Calculations on Ga$_4$Ir$_4$Ni$_5$ (I4/m) with r²SCAN yield a Bader volume averaged over Ni sites of 11.1 Å3, a Bader volume averaged over Ir sites of 16.5 Å3 and a Bader volume averaged over Ga sites of 10.7 Å3.
Calculations on Ag2SnTe2S (Cmc21) with r²SCAN+rVV10 yield a Bader volume averaged over Ag sites of 24.2 Å3, a Bader volume averaged over Sn sites of 23.4 Å3, a Bader volume averaged over Te sites of 38.8 Å3 and a Bader volume averaged over S sites of 27.8 Å3.
Calculations on ZnMg$_2$Sr$_3$ (P4/mmm) with r²SCAN yield a Bader volume averaged over Sr sites of 24.5 Å3, a Bader volume averaged over Mg sites of 45.6 Å3 and a Bader volume averaged over Zn sites of 40.5 Å3.
With r²SCAN+U, we obtain for CrSnO$_4$B (Pnma) a Bader volume averaged over Cr sites of 7.7 Å3, a Bader volume averaged over Sn sites of 22.6 Å3, a Bader volume averaged over B sites of 1.6 Å3 and a Bader volume averaged over O sites of 13.0 Å3.